SnMgO3 [P-31c] by DD-RSH-CAM with spin-orbit coupling => theoretical difference between the lowest direct and fundamental band gaps (E_dir − Eg) in DD-RSH-CAM 0.00 eV
Ta2NiRu [Cmcm], (110) surface by r2SCAN => E_vac − EF 4.06 eV
AcLaN2 [Pc] by r²SCAN+rVV10 => rigidity modulus 27 GPa, Young's modulus (Y) 74 GPa
TaSnBaKO6 [F-43m] by HSE06 => magnetization M 0.00 μ_B/atom
Fe3GaSi2 [P6/mmm], (11-20) surface by r2SCAN => surface energy γ 2.11 J/m2
Cu5Ba2Si2 [C2/m], (001) surface by r2SCAN => E_vac − EF 1.86 eV
Nb7Ta8BiO40 [Cm], (110) surface by r2SCAN (remark: may be polar) => surface energy γ 0.82 J/m2
Co6O12H5 [P1] by r²SCAN+U (remark: the magnetic order is undecided) => maximum local magnetic moment 0.35 μ_B, magnetization 0.07 T, magnetic energy difference ΔE = E_other − EFM (lowest-energy other order) 0.0 meV per magnetic atom